Simulation summary

crystal; space group; case; theory; remark; result
Hf₅C₄O; Immm, No. 71; -; r2SCAN; -; "near-Fermi-level density of states (DOS, window half-width ≈ 0.2 eV) 0.171 states/eV per atom; shear modulus (VRH average) 184.5 GPa; aggregate Young's modulus Y (VRH) 440.1 GPa; Voigt-Reuss-Hill Poisson ratio ν_VRH 0.193; longitudinal wave velocity of the polycrystalline aggregate 6.149 km s⁻¹; transverse acoustic velocity vT in polycrystalline form 3.793 km s⁻¹"
Ag₄PdCa₅; P4/mmm, No. 123; +1% uniaxial strain along [100], other dimensions held; r2SCAN; -; "near-Fermi-level density of states (DOS, window half-width ≈ 0.2 eV) 0.572 states/eV per atom; strain energy per atom 0.543 meV atom⁻¹; uniaxial stress (tension positive) 0.599 GPa"
Ir₄MoHf₅; P4/mmm, No. 123; -; HISS; -; calculated band gap 0.00 eV
PbMgBa₆O₂; Fm-3m, No. 225; -1% biaxial strain in the (001) plane; r2SCAN; -; "ρ_calc 5.378 g/cm^3; avg. NN distance rNN 2.978 Å; shortest bond length from Ba to its first coordination sphere 2.740 Å; longest Ba–neighbour distance in the first coordination sphere 2.795 Å; ε⊥ (normal to the (001) plane) 0.989 %"
TiZrHf₂Si₄; Pm, No. 6; -1.5% uniaxial strain along [100]; PBEsol; -; calculated band gap 0.00 eV
Al₂TiCa₃O₉; P-3m1, No. 164; -; optB88-vdW; doubtful: it includes the strain energy of another functional's geometry; E_f -3.22 eV/atom
Cr₂U; Imma, No. 74; -; WC; -; near-Fermi-level density of states (DOS, window half-width ≈ 0.2 eV) 1.615 states/eV per atom
BiInCoNi₃; P-6m2, No. 187; -; PBEsol; -; atomic volume 14.0 Å3/atom
NiPt₇; Fm-3m, No. 225; -; MACE-MPA-0 (machine-learned potential); without LO-TO splitting; highest phonon wavenumber at q = 0 (without LO–TO splitting) 198 cm-1
Pd₈Mn; I4/mmm, No. 139; -0.5% biaxial strain in the (110) plane; PBEsol; -; "near-Fermi-level density of states (DOS, window half-width ≈ 0.2 eV) 1.405 states/eV per atom; spin polarisation of the electronic states near the Fermi level 14.75 %; max. atomic spin moment ms 3.873 μB; strain energy per atom 0.376 meV atom⁻¹; average in-plane stress (tensile positive) -0.846 GPa"
SrCu2O2; I41/amd; +1.5% biaxial strain in the (110) plane; PBEsol; -; atomic volume 14.4 Å3/atom
HfSn₄S₄Se₆; P3m1, No. 156; on the lattice of Sn4GeS4Se6; HSE06+D3; -; electron effective mass 0.43 m_0